DFT results

* BaMgCu2 (R-3m, No. 166): LDA formation enthalpy -0.03 eV per atom
* Hf3NiN (Cmcm, No. 63): PBEsol formation enthalpy -1.07 eV per atom
* LaAu2ZnGa (I-4m2, No. 119): PET-OMat-S (machine-learned potential) (remark: doubtful: it relaxed to a cell whose proportions differ from the given one's by over 8%) formation enthalpy -0.63 eV per atom
* RhCu2Mg3 (P4/mmm, No. 123): MS-B86bl formation enthalpy -0.22 eV per atom